The (010) surface of NiAuSn2 in Pmmn (9.0 Å film) was studied in DFT-HSE06, where its calculated band gap equals 0.0 eV.
Within AM05, a sulfur-for-oxygen substitution (site 3 of 3) in double perovskite InO₆SbSr₂ (1 in 24) (remark: doubtful: it includes the strain energy of another functional's geometry) is found to have a substitution energy E_sub of 3.4 eV.